First-principles data

At the r2SCAN+D3(BJ)-ATM level, monoclinic aluminum(III) oxide(0 1 0) surface (C2/c, monoclinic) (11.5 Å thick) shows an IP of 7.33 eV.

At the r2SCAN+D3(BJ) level, a neutral F vacancy defect (site 2 of 6) in triclinic AuSb2F12 (P-1, triclinic) (supercell size: 30 atoms) (remark: doubtful: a label or description may not fit the structure that was computed) shows a DOS within ~0.4 eV of EF of 0.194 states/eV per atom.